1. Zr2CuGe (space group P4/mmm, tetragonal), lattice parameters set to Ti2CuGe values: N12 (remark: doubtful) average electron speed at the Fermi level 3.882 10⁵ m/s
2. Mg2RhAu4 (space group I4/mmm, tetragonal): PBEsol+DMFT max. long-lived d moment (PM state) 0.057 μ_B, instantaneous d-shell moment (maximum over sites) 1.058 μ_B, quasiparticle mass enhancement factor m*/m_b 1.055